Calculated properties

Crystal & Symmetry & System & Functional & Remark & Result & experiment \\
\hline
MgPbO2 & P4mm & - & DFT (LDA) & doubtful & direction-averaged hole mass m$_h$ (harmonic mean) 1.069 m_e & - \\
MgZnSe$_2$ (magnesium zinc selenide) & P$\bar{4}$m2 & - & DFT (LDA) & - & volume 23.4 Å3/atom & - \\
GaAlSe$_3$ (gallium aluminum selenide) & R$\bar{3}$ & - & DFT (PBEsol) & - & crystallographic density D$_x$ 5.316 g/cm3; mean nearest-neighbour distance 2.515 Å; unit cell dimension a 6.440 Å; cell length c 17.41 Å; mean distance between the selenium site and the 4 closest atoms 2.579 Å & - \\
ScGa2AlO6 & R-3 & R-3 order with 0% unlike pairs & DFT (PBEsol) & doubtful: it includes the strain energy of another functional's geometry & ΔE$_f$ -2.65 eV atom⁻¹ & - \\
HfWNi2 & Pmmm & - & SevenNet-l3i5 (machine-learned potential) & doubtful: it relaxed to a cell whose proportions differ from the given one's by over 8%; without LO-TO splitting & highest Γ-point phonon frequency 210 1/cm & - \\
YAlO3 & R-3c & - & DFT (PBEsol) & - & ΔE$_f$ -3.38 eV atom⁻¹ & YAlO3 (perovskite, Pnma): formation enthalpy = -1813.4 kJ/mol (298 K) \\
Ga$_3$AlN$_4$ (gallium aluminum nitride) & P$\bar{4}$3m & ε_[111] = +1%, uniaxial & rSCAN & - & volume 11.4 Å3/atom & - \\
Al$_3$B$_5$N$_8$ & Cm & ε_[100] = -2%, uniaxial & PBEsol+D3(BJ) & - & calculated direct gap E$_g$,dir 3.013 eV & - \\
ScLuAl$_2$O$_6$ (scandium lutetium aluminum oxide) & I$\bar{4}$2m & - & MACE-MPA-0 (machine-learned potential) & without LO-TO splitting & highest Γ-point phonon frequency 835 1/cm & - \\
LiCuF2 & P4/mmm & - & SevenNet-l3i5 (machine-learned potential) & doubtful: it relaxed to a cell whose proportions differ from the given one's by over 8% & volume 10.8 Å3/atom & - \\
Ti$_3$CN$_2$ & C2/c & - & DFT (r2SCAN) & - & electronic DOS in a window of about ±0.4 eV centered on the Fermi energy 0.330 states/eV per atom & - \\
Hf4ZrN5 & I4/mmm & -1% biaxial strain in the (001) plane & DFT (LDA) & - & volume 11.0 Å3/atom & - \\
Cs$_2$Ge$_2$Br$_3$I$_3$ & Cm & - & DFT (PBEsol) & - & conduction-band effective mass 0.11 m_e & - \\
AgCu$_3$O$_2$ (silver copper oxide) & Cmce & ε_[100] = +2%, uniaxial & DFT (PBEsol) & - & unit cell dimension a 5.846 Å; crystallographic density D$_x$ 6.591 g/cm3; mean nearest-neighbour distance 1.872 Å; shortest Cu–X distance (X in the first shell) 1.817 Å; maximum first-shell Cu–neighbour separation r$_{max}$ 1.818 Å; mean ε$_{trans}$ -0.847 % & - \\
Nb$_2$CSi & R$\bar{3}$m & - & RPBE & - & calculated energy band gap 0.00 eV & - \\
Pb$_3$GeSn$_2$ & P3m1 & under 4 GPa pressure & DFT (r2SCAN) & - & electronic DOS in a window of about ±0.2 eV centered on the Fermi energy 0.153 states/eV per atom & - \\
KLaSn$_2$O$_6$ (potassium lanthanum tin oxide) & Fm$\bar{3}$m & - & DFT (PBE) & - & calculated direct gap E$_g$,dir 1.074 eV & - \\
Pd$_5$TlSe (palladium thallium selenide) & P4/mmm & - & MACE-MPA-0 (machine-learned potential) & without LO-TO splitting & highest Γ-point phonon frequency 166 1/cm & - \\
In$_2$GaAl$_2$P$_5$ (indium gallium aluminum phosphide) & Imm2 & - & DFT (LDA) & - & volume 21.7 Å3/atom & - \\
NiMoP$_2$ (nickel molybdenum phosphide) & P6$_3$/mmc & ε_[0001] = +1.2%, uniaxial & DFT (LDA) & - & electronic DOS in a window of about ±0.2 eV centered on the Fermi energy 0.289 states/eV per atom; E$_{strained}$ − E$_{unstrained}$ 1.685 meV/atom; applied uniaxial stress (σ > 0 for tension) 3.235 GPa & - \\
hcp Mg & P63/mmc & +3% biaxial strain in the (10-10) plane, other dimensions held & DFT (LDA) & - & electronic DOS in a window of about ±0.2 eV centered on the Fermi energy 0.438 states/eV per atom & - \\
alpha-Si$_3$N$_4$ & - & - & DFT (PBE) & - & conduction-band effective mass 0.71 m_e & Si3N4 (amorphous): electron mass = 0.5 m_e (film, approximate value) \\
MnSnTa$_2$O$_8$ (manganese tin tantalum oxide) & C2/m & AFM stacking of FM (001) layers & LDA+U & - & maximum atom-resolved spin moment 4.469 μ_B & - \\
W$_2$MoO$_9$ (tungsten molybdenum oxide) & Cmmm & - & DFT (PBEsol) & - & calculated direct gap E$_g$,dir 1.018 eV & - \\